Computed values

Calculations on LaY2Ni4Ga2 in C2/m with r²SCAN yield a colour parameter L* of 79, a CIE 1976 a* coordinate of 1, a b* (CIELAB color) of 3 and a metric chroma C*$_{ab}$ of 3.
Calculations on tetragonal ordered Hf$_{0.5}$Ti$_{0.5}$CuSn$_{2}$ in #99 with r²SCAN yield a colour parameter L* of 79, a CIE 1976 a* coordinate of 1, a b* (CIELAB color) of 0.00 and a metric chroma C*$_{ab}$ of 1.
Calculations on Ta11Ru in Immm with r²SCAN yield a colour parameter L* of 78, a CIE 1976 a* coordinate of 1, a b* (CIELAB color) of 2 and a metric chroma C*$_{ab}$ of 2.
With r²SCAN, we obtain for Ca3ZnIn in Cmcm a colour parameter L* of 81, a CIE 1976 a* coordinate of 8, a b* (CIELAB color) of 8 and a metric chroma C*$_{ab}$ of 11.